1. the reaction Rh(acac)(cod)* → Rh(acac)* + cod* on Rh(211) precovered with 5.6 Al per nm², 1.78 nm² cell, acac: acetylacetonate, cod: 1,5-cyclooctadiene: harmonic transition-state theory on RPBE//rev-vdW-DF2 (remark: may be too fast, as any rise to the separated fragments isn't counted) log10 of the reaction probability per gas-surface collision at 300 °C -8.9
2. surface reaction Ir(CH2CHCH2)3_ads → Ir(CH2CHCH2)2(CH2CCH2)_ads + H_ads on Ir(211) with 2.2 × 10¹⁴ cm⁻² of preadsorbed CH2CHCH2, in-plane cell area 1.82 nm²: harmonic transition-state theory on RPBE//rev-vdW-DF2 (remark: may be too fast, as any rise to the separated fragments isn't counted) log10(reaction probability per collision from the gas) at 300 °C, site blocking by the layer ignored -24.0
3. elementary step AlH(CH3)2* → Al(CH3)2* + H* on Al3Sc(111) (Al/Sc termination, N(CH3)2 precoverage 4.3 nm⁻²), in-plane cell area 1.16 nm²: harmonic transition-state theory on RPBE//rev-vdW-DF2 (remark: any barrier to entering the layer is left out) log10(reaction probability per collision from the gas) at 300 °C, site blocking by the layer ignored -6.6
4. chlorine transfer to the surface (MoCl4* → MoCl3* + Cl*) on tetragonal MoSi2(112) with Si termination and an initial Si adatom density of 16.9 nm⁻², in-plane cell area 1.24 nm²: harmonic transition-state theory on RPBE//rev-vdW-DF2 (remark: the layer has a lower arrangement that the search missed; the surface itself rearranges; counts from the reactant's rearranged layer; the barrier may be too low, as DFT didn't follow the whole path; may be too fast, as any rise to the separated fragments isn't counted) log10 of the reaction probability per gas-surface collision at 300 °C 0.0
5. decomposition of surface-bound MoO2F2 to surface-bound MoO2F and F on Mo(110) with 10.7 coadsorbed O atoms per nm², in-plane cell area 1.12 nm²: harmonic transition-state theory on r2SCAN+rVV10//rev-vdW-DF2 (remark: the same calculation in rev-vdW-DF2 missed its lab check on clean surfaces' barriers; the layer has a lower arrangement that the search missed; the layer rearranges into a higher form than its reference, and a lower one may exist) log10(reaction probability per collision from the gas) at 300 °C, site blocking by the layer ignored 0.0
6. reaction Ru(CH3)Cp(CO)2* → Ru(CH3)Cp(CO)* + CO* on Ru(0001) precovered with 7.5 NH per nm², in-plane cell area 1.59 nm²: harmonic transition-state theory on RPBE//rev-vdW-DF2 (remark: the layer has a lower arrangement that the search missed; may be too fast, as any rise to the separated fragments isn't counted) log10(reaction probability per collision from the gas) at 300 °C, site blocking by the layer ignored -13.8
7. reaction H2* → 2 H* on Al-terminated γ-TiAl(110) precovered with 13.9 N per nm², in-plane cell area 1.37 nm²: harmonic transition-state theory on optB88-vdW//rev-vdW-DF2 (remark: the same calculation in rev-vdW-DF2 missed its lab check on clean surfaces' barriers; the layer has a lower arrangement that the search missed; the surface itself rearranges; counts from the reactant's rearranged layer; the top may be too high, as its layer is in a higher form than the reactant's; may include a further rebuilding of the surface; a lower path may have been missed) log10(reaction probability per collision from the gas) at 300 °C, site blocking by the layer ignored -4.9
8. the reaction SiH3Cl* → SiH3* + Cl* on Ni/Si-terminated NiSi(111) precovered with 2.6 PF3 per nm², 1.16 nm² cell: harmonic transition-state theory on optB88-vdW//rev-vdW-DF2 (remark: the same calculation in rev-vdW-DF2 missed its lab check on clean surfaces' barriers; any barrier to entering the layer is left out) log10(reaction probability per collision from the gas) at 300 °C, site blocking by the layer ignored -5.4